{"formula": "a-Ga-Zn-O (cation ratio Ga:Zn = 1:2)", "case": "O atom (neighbours Ga at 1.81 Å (which has 4 O), Zn at 1.92 Å (4 O), Zn at 1.94 Å (4 O)), quenched, defect-free, sample ID 1, 1 eV broadening applied, energy calibrant: measured ZnO peak", "xc": "r2SCAN with a full core hole", "remark": "not checked against measurements; a learned potential made the glass", "peak cross-section of the O K-edge absorption (1st of 3 peaks) [Mb]": 0.92, "peak cross-section of the O K-edge absorption (2nd of 3 peaks) [Mb]": 0.87, "peak cross-section of the O K-edge absorption (3rd of 3 peaks) [Mb]": 0.63}
{"formula": "a-InGaZnO (In:Ga:Zn = 2:3:1)", "case": "O atom (neighbours In at 2.17 Å (which has 5 O), In at 2.21 Å (6 O), In at 2.21 Å (5 O), In at 2.23 Å (6 O)), quenched, defect-free, sample ID 7, 1 eV broadening applied, energy calibrant: measured ZnO peak", "xc": "r2SCAN with half a core hole", "remark": "not checked against measurements; a learned potential made the glass", "peak cross-section of the O K-edge absorption (1st of 3 peaks) [Mb]": 1.26, "peak cross-section of the O K-edge absorption (2nd of 3 peaks) [Mb]": 0.67, "peak cross-section of the O K-edge absorption (3rd of 3 peaks) [Mb]": 0.92}